Computed values

[PET-OMat-S (machine-learned potential)] HfTi5Ni4Zn2 (I4/mmm): average volume per atom = 14.6 A^3/atom